DFT results

Formula & Case & Method & Remark & QTAIM charge of the attacked Sr center [e] & Leaving O Bader charge [e] & Bader charge of the molecule-derived F [e] & Atoms-in-molecules (AIM) net charge of the transferred hydrogen [e] \\
\hline
SrTiO3 (amorphous) & reaction Sr-O + HF → Sr-F + H-O of one molecule with one Sr-O bond, at one 2.55 Å bond picked for a low transition state, with the attacked Sr bonded to 6 O, and the leaving O to 1 Ti and 3 Sr at angles of 93°, 100° and 143° to the bond, in the product & r2SCAN+rVV10 & a learned potential made the glass; other bonds change too; the molecule falls apart with no barrier; the attacked bond doesn't fully break & 1.63 & -1.39 & -0.86 & 0.65 \\